Task: estimate the HSE06 result for a pair made of silicon on the aluminum site and germanium on the aluminum site in sapphire (aluminum(III) oxide) (charge +1, spin 1/2, about C1 symmetry, nucleus: O with 3 Al at 1.84 to 1.94 Å and 1 Ge at 2.14 Å, 2.14 Å from the atom with the most spin) (remark: this charge is never the stable one).
Answer: Fermi contact hyperfine coupling a_iso of ¹⁷O -70.4 MHz, anisotropic part b of the ¹⁷O hyperfine interaction (A∥ = a_iso + 2b) -12.7 MHz, nuclear quadrupole coupling constant of ¹⁷O 2.49 MHz, η 0.41, Voronoi atomic spin population ρ 0.078 electrons and net s-electron spin within the atom's projector augmented-wave sphere 0.008 electrons

Task: estimate the PBEsol on HSE06 geometries result for a pair made of aluminum on the zirconium site and aluminum on the zirconium site in monoclinic zirconium(IV) oxide (P21/c) (charge -1, spin 1/2, about C1 symmetry, nucleus: O with 1 Al at 1.96 Å and 2 Zr at 2.02 to 2.04 Å, 2.54 Å from the atom with the most spin) (remark: this charge is never the stable one).
Answer: Fermi contact hyperfine coupling a_iso of ¹⁷O -4.45 MHz, anisotropic part b of the ¹⁷O hyperfine interaction (A∥ = a_iso + 2b) -7.91 MHz, nuclear quadrupole coupling constant of ¹⁷O -0.57 MHz and Voronoi atomic spin population ρ 0.049 electrons